[r2SCAN+rVV10] AgGaTe₃Zn (Cm), neutral V_Ag: change of the net moment by a vacancy = 0.00 μB
[vdW-DF3-opt2] Ta2Te (P4/nmm): formation energy = -0.21 eV/atom
[HSE06] GaNSr (P4/nmm): calculated band gap = 0.00 eV
[r²SCAN] B₂LiRu₂ (Cmmm), (100) face (remark: on (100), with the saddle 0.79 eV below the gas): barrier to splitting gaseous H2O in r2SCAN = 0.00 eV
[r2SCAN+U] CaCrO3 (Pnma): calculated least direct gap = 0.81 eV
[r²SCAN] AlFe₄Si₃ (P4/mmm): shear modulus = 166 GPa, Young's modulus = 410 GPa
[HSE06] stannite Ag₂CdS₄Sn: calculated least direct gap = 1.31 eV
[an optimally tuned hybrid with spin-orbit coupling] Ca3SbN (Pm-3m): calculated band gap = 1.00 eV